DFT results

According to RPBE + transition-state theory with r2SCAN vibrations, ReAl6 in Cmcm, No. 63 (0.2 at% Al above stoichiometry) (remark: the same calculation in r2SCAN missed its lab check on diffusion in compounds; a lower path may exist; may not be converged with the cell's size) has a Arrhenius activation energy at 300 °C of the net-transport (not tracer) diffusivity of whole formula units (along a) of 4.01 eV, a log10 of the net-transport (not tracer) diffusivity of whole formula units in cm²/s at 100 °C (along a) of -55.6, a log10 of the net-transport (not tracer) diffusivity of whole formula units in cm²/s at 300 °C (along a) of -36.7 and a log10 of the net-transport (not tracer) diffusivity of whole formula units in cm²/s at 400 °C (along a) of -31.4.